Rh self-diffusion along the Σ7 (321)[-111] symmetric tilt grain boundary in fcc Rh by RPBE (remark: the same calculation in r2SCAN missed its lab check) -> rhodium vacancy migration barrier in the [-111] direction 0.49 eV, rhodium vacancy migration barrier in the [1-45] direction 0.76 eV, self-interstitial migration barrier along [-111] (Rh) 0.78 eV, self-interstitial migration barrier along [1-45] (Rh) 1.07 eV